Simulation summary

HSE06 gives a Cl dopant on a S site (Cl<sub>S</sub>) (site 3 of 3) in Ca<sub>6</sub>S<sub>5</sub> (C2/m) (1 of 15 replaced) (remark: doubtful: it includes the strain energy of another functional's geometry) a substitution energy E<sub>sub</sub> of 1.3 eV. r2SCAN+D3(BJ) gives S substituting for Br (site 2 of 5) in CsHf2Br9 (P2/c) (1 in 36) (remark: doubtful: it includes the strain energy of another functional's geometry) a substitution energy E<sub>sub</sub> of 2.6 eV. optB86b-vdW gives a Cd dopant on a Bi site (Cd<sub>Bi</sub>) (site 2 of 3) in nevskite (bismuth monoselenide) (1 of 18 replaced) (remark: doubtful: it includes the strain energy of another functional's geometry) a substitution energy E<sub>sub</sub> of -0.1 eV. r2SCAN+rVV10 predicts that a Ta dopant on a Mo site (Ta<sub>Mo</sub>) (site 2 of 3) in Mo<sub>3</sub>S<sub>5</sub>Se (P3m1) (1 of 12 replaced) has a substitution energy E<sub>sub</sub> of -0.7 eV. LDA gives Cl substituting for S in Cs4SSe (R-3m) (1 in 4) (remark: doubtful: it includes the strain energy of another functional's geometry) a substitution energy E<sub>sub</sub> of -0.3 eV. PET-OMat-S (machine-learned potential) predicts that a W dopant on a Nb site (W<sub>Nb</sub>) in Z-phase CrNbN (1 of 8 replaced) has a substitution energy E<sub>sub</sub> of 1.4 eV. HSE06 predicts that a Pt dopant on a Ni site (Pt<sub>Ni</sub>) (4-fold site) in ZnNi<sub>3</sub>Ca<sub>2</sub>Si<sub>4</sub> (C222) (1 of 9 replaced) has a substitution energy E<sub>sub</sub> of -1.3 eV. PET-OMAD-S (machine-learned potential) predicts that Pt substituting for Ir in YIrSn (Pnma) (1 in 8) has a substitution energy E<sub>sub</sub> of -0.8 eV.